Within r2SCAN-D4//PBE0-D3(BJ), the gas-phase reaction Cu(hfac)2 + H2O → Cu(OH)(hfac) + Hhfac (hfac: hexafluoroacetylacetonato) (remark: not checked against measurements) is found to have a reaction enthalpy at 298 K of 119.1 kJ/mol. Within ωB97M-V//PBE0-D3(BJ), the gas-phase reaction Al(dmap)(CH3)2 → Al(dmap)(CH3) + CH3 (dmap: 1-dimethylamino-2-propoxide) (remark: not checked against measurements) is found to have a reaction enthalpy at 298 K of 378.2 kJ/mol. Within r2SCAN-D4//PBE0-D3(BJ), the gas-phase reaction SiH3(NiPr2) + NH3 → SiH3(NH2) + HNiPr2 (remark: not checked against measurements) is found to have a reaction enthalpy at 298 K of -8.0 kJ/mol. the gas-phase reaction La(OMe)3 → LaH(OMe)2 + HCHO was studied in ωB97M(2)//PBE0-D3(BJ) (remark: not checked against measurements), where its reaction enthalpy at 298 K equals 267.1 kJ/mol.